First-principles data

B₄Se₄ClF₃ (Amm2) by HSE06+D3 → average nearest-neighbor distance for chlorine atoms 1.716 angstrom
W₂O₂Cl₅F (C2/m) by r2SCAN+rVV10 → average nearest-neighbor distance for chlorine atoms 2.322 angstrom
Rb₂Be₂Br₅Cl (Cm) by r2SCAN meta-GGA → average nearest-neighbor distance for chlorine atoms 2.051 angstrom, average nearest-neighbor distance for bromine atoms 2.168 angstrom
Li₃H₃I₂ClBr₃ (Cm) by r2SCAN meta-GGA → average nearest-neighbor distance for chlorine atoms 1.297 angstrom, average nearest-neighbor distance for iodine atoms 1.643 angstrom
B₄Se₄Cl₃F (Amm2) by HSE06+D3 → average nearest-neighbor distance for chlorine atoms 1.719 angstrom
RbTaSI₂Cl₂ (C2) by DFT (PBEsol) → average nearest-neighbor distance for chlorine atoms 2.377 angstrom, average nearest-neighbor distance for iodine atoms 2.755 angstrom
I₈BrCl₃ (P1) by r2SCAN+D3(BJ) → average nearest-neighbor distance for chlorine atoms 2.561 angstrom